According to BLYP, ScSnIO6 [P312, #149] (under biaxial strain of +2.4% in the (0001) plane) (remark: doubtful) has a mean electronic relative permittivity of 5.382 and a long-wavelength refractive index (mean over directions) of 2.320.
According to DFT-r2SCAN, HfTiWPd [P4mm, #99] has a density of 12.66 g/cm³, a mean distance to the nearest neighbour of 2.770 Å, a lattice constant a of 3.246 Å, a lattice constant c of 6.432 Å and a mean distance from the W site to its 14 nearest neighbours of 2.972 Å.
At the LDA (VWN) level, CaPdAs [P-6m2] shows a density of states within about 0.2 eV of the Fermi level of 0.458 states/eV per atom and a mean Fermi velocity of 6.109 10⁵ m/s.
According to DFT (LDA), CrTi2SiC4 [P3m1, #156] has a calculated band gap of 0.00 eV.
Experimentally, PbO2 (P42/mnm) has a formation enthalpy of -274.47 kJ/mol (298 K). According to DFT-HSE06, lead dioxide [C2/m, #12] has a formation energy of -0.71 eV per atom.
According to DFT-HSE06, Mn6N [P-31m, #162] (under biaxial strain of +0.8% in the (0001) plane) has a lowest optical phonon at the zone centre (negative if imaginary) of 66.12 cm⁻¹.
According to DFT-r2SCAN, LiCaRuGa3 [R3m, #160] ((0001) plane strained biaxially by +1.5%, remaining dimensions unchanged) (remark: without LO-TO splitting) has a highest zone-center phonon of 345 cm⁻¹.
According to TPSS, V4WRu [P4/mmm, #123] has a density of states within about 0.2 eV of the Fermi level of 0.603 states/eV per atom.
At the DFT-PBEsol level, In5PAsSb3 [Imm2] shows an elastic Debye temperature of 213.9 K.
At the evGW0@r²SCAN level, SrMgO2 [P4/nmm, #129] (lattice fixed to that of BaMgO2) shows a calculated smallest direct gap of 4.975 eV.
According to DFT-r2SCAN, HfTaW2Si2 [Fmm2, #42] has a density of states within about 0.2 eV of the Fermi level of 0.673 states/eV per atom.
According to SCAN+rVV10, Fe7Pd [R-3m] has a magnetic moment of 2.46 μB per atom.
At the DFT-r2SCAN level, TaIrRhZn [I-4m2, #119] (uniaxially strained by -0.75% along [001]) shows a lattice constant a of 4.115 Å, a lattice constant c of 6.920 Å, a density of 15.35 g/cm³, a mean distance to the nearest neighbour of 2.688 Å, a shortest distance from Rh to its first shell of neighbours of 2.688 Å and a longest distance from Rh to its first shell of neighbours of 2.910 Å.
According to DFT-PBEsol, ZrIrRhNi [Pmmm, #47] has a lowest optical phonon at the zone centre (negative if imaginary) of 142.2 cm⁻¹, an electron-phonon coupling constant λ of 0.326 and an electrons' mean free path at 300 K of 6.675 nm.
According to AM05, Au2CuAl [P4/mmm] has a formation energy of -0.27 eV per atom.
According to TPSS, Bi3FeO [Pm-3m, #221] (lattice fixed to that of Bi3GaO) has a density of states within about 0.2 eV of the Fermi level of 0.966 states/eV per atom, a spin polarisation near the Fermi level of -33.24 % and a largest spin moment on one atom of 2.945 μB.